c-Si, B_Si-Mn_i, charge 0, spin 2, about Cs symmetry, nucleus: Si with 4 Si at 2.35 to 2.36 Å, 4.8 Å from the atom with the most spin, mean of 2 alike by DD-PBE0 on HSE06 geometries => spin density integrated over the atom's Voronoi cell 0.021 electrons
4H-SiC (space group P63mc), interstitial O, 4H polytype, charge -1, spin 1/2, about Cs symmetry, nucleus: C with 4 Si at 1.82 to 1.88 Å, 1.88 Å from the atom with the most spin by DD-PBE0 on HSE06 geometries (remark: this charge is never the stable one; probably depends on the cell's size) => spin density integrated over the atom's Voronoi cell 0.030 electrons
α-quartz SiO2 (space group P3221), Nb_Si defect, charge -1, spin 1, about C2 symmetry, nucleus: Si with 4 O at 1.58 to 1.63 Å, 3.2 Å from the atom with the most spin, mean of 2 alike by r²SCAN on HSE06 geometries => spin density integrated over the atom's Voronoi cell 0.008 electrons
monoclinic HfO2 (space group P21/c), Mg_Hf-v_O, charge -1, spin 1/2, on the O site with 3 Hf at a mean 2.08 Å, about C1 symmetry, nucleus: Hf with 7 O at 2.05 to 2.25 Å, 3.38 Å from the atom with the most spin by PBEsol on HSE06 geometries => spin density integrated over the atom's Voronoi cell 0.009 electrons